Crystal; System; Method; Remark; Work function of the bare surface [eV]
bare TiC(100); ordered monolayer of the phosphonic acid C12H27O3P (R-PO(OH)2 → RPO3H* + ½ H2, R = dodecyl), 3.06 molecules per nm², 2 per cell; optB88-vdW on rev-vdW-DF2 geometries; "not checked against measurements; noisy by about 0.05 eV"; 4.70
bare Ir(111); ordered monolayer of the sulfonic acid C6H6O3S (R-SO3H → RSO3* + ½ H2, R = phenyl), 3.93 molecules per nm², 2 per cell; rev-vdW-DF2; not checked against measurements; 5.79
bare Ta(110) substrate; ordered monolayer of the carboxylic acid C12H22O2 (R-COOH → RCOO* + ½ H2, R = undec-10-enyl), molecules packed at 5.21 per nm², 2 to a cell; BEEF-vdW on rev-vdW-DF2 geometries; not checked against measurements; 5.01
bare Pt(111) substrate; ordered monolayer of the phosphonic acid C11H26NO3P (R-PO(OH)2 → RPO3H* + ½ H2, R = 11-aminoundecyl), molecules packed at 3.75 per nm², 1 to a cell; optB88-vdW on rev-vdW-DF2 geometries; "not checked against measurements; noisy by about 0.05 eV"; 6.00
bare Rh(111); ordered monolayer of the thiol C6H5F9S (R-SH → RS* + ½ H2, R = 1H,1H,2H,2H-perfluorohexyl), 2.3 molecules per nm², 1 per cell; optB88-vdW on rev-vdW-DF2 geometries; "not checked against measurements; noisy by about 0.05 eV"; 5.46
clean tetragonal W2N(001) with the β-Mo2N structure; ordered monolayer of the thiol C10H5F17S (R-SH → RS* + ½ H2, R = 1H,1H,2H,2H-perfluorodecyl), molecules packed at 2.18 per nm², 2 to a cell; BEEF-vdW on rev-vdW-DF2 geometries; not checked against measurements; 4.18
bare Al(111) substrate; ordered monolayer of the carboxylic acid C8H8O2 (R-COOH → RCOO* + ½ H2, R = benzyl), molecules packed at 4.84 per nm², 2 to a cell; BEEF-vdW on rev-vdW-DF2 geometries; not checked against measurements; 4.27
bare WC(0001), ending in W; ordered monolayer of the carboxylic acid C7H6O2 (R-COOH → RCOO* + ½ H2, R = phenyl), molecules packed at 3.42 per nm², 1 to a cell; optB88-vdW on rev-vdW-DF2 geometries; "not checked against measurements; noisy by about 0.05 eV"; 5.07
bare Ag(111) substrate; ordered monolayer of the phosphonic acid C4H11O3P (R-PO(OH)2 → RPO3* + H2, R = butyl), molecules packed at 3.97 per nm², 2 to a cell; optB88-vdW on rev-vdW-DF2 geometries; "not checked against measurements; noisy by about 0.05 eV"; 4.81
bare θ-TaN(0001), ending in Ta; ordered monolayer of the amine C12H27N (R-NH2 → RNH2*, R = dodecyl), 5.38 molecules per nm², 2 per cell; BEEF-vdW on rev-vdW-DF2 geometries; not checked against measurements; 5.25
bare Pd(111) substrate; ordered monolayer of the phosphonic acid C18H39O3P (R-PO(OH)2 → RPO3H* + ½ H2, R = octadecyl), molecules packed at 4.36 per nm², 2 to a cell; r2SCAN+rVV10 on rev-vdW-DF2 geometries; "not checked against measurements; r2SCAN+rVV10's magnetism here may be an artefact"; 5.34
unfunctionalized RuAl(110); ordered monolayer of the carboxylic acid C9H18O2 (R-COOH → RCOO* + ½ H2, R = octyl), molecules packed at 3.99 per nm², 1 to a cell; optB88-vdW on rev-vdW-DF2 geometries; "not checked against measurements; r2SCAN+rVV10's magnetism here may be an artefact; noisy by about 0.05 eV"; 4.91
bare Ru(10-10); ordered monolayer of the thiol C8H18S (R-SH → RS* + ½ H2, R = octyl), 4.36 molecules per nm², 1 per cell; optB88-vdW on rev-vdW-DF2 geometries; "not checked against measurements; noisy by about 0.05 eV"; 5.04
bare Cu(110) substrate; ordered monolayer of the thiol C10H5F17S (R-SH → RS* + ½ H2, R = 1H,1H,2H,2H-perfluorodecyl), molecules packed at 2.79 per nm², 1 to a cell; optB88-vdW on rev-vdW-DF2 geometries; "not checked against measurements; noisy by about 0.05 eV"; 4.79
bare Nb(110) substrate; ordered monolayer of the carboxylic acid C13H26O2 (R-COOH → RCOO* + ½ H2, R = dodecyl), molecules packed at 4.34 per nm², 1 to a cell; optB88-vdW on rev-vdW-DF2 geometries; "not checked against measurements; noisy by about 0.05 eV"; 4.71
bare Ni(111) substrate; ordered monolayer of the phosphonic acid C12H27O3P (R-PO(OH)2 → RPO3H* + ½ H2, R = dodecyl), molecules packed at 4.81 per nm², 1 to a cell; optB88-vdW on rev-vdW-DF2 geometries; "not checked against measurements; noisy by about 0.05 eV"; 5.39